DFT results

Formula  Case  Method  Result
gaseous TiCl3(OSiMe3)⁺  doublet, cation of: trichloro(trimethylsiloxo)titanium  ωB97X-D3(BJ)  largest chlorine–titanium–oxygen bond angle 111 degrees
gaseous TiCl3(OPh)⁺  doublet, cation of: trichloro(phenoxo)titanium  ωB97X-D3(BJ)  largest chlorine–titanium–oxygen bond angle 108 degrees
gaseous TiCl3(acac)⁺  doublet, cation of: (acetylacetonato)trichlorotitanium  ωB97X-D3(BJ)  largest chlorine–titanium–oxygen bond angle 165 degrees; θ(O–Ti–O) 77 degrees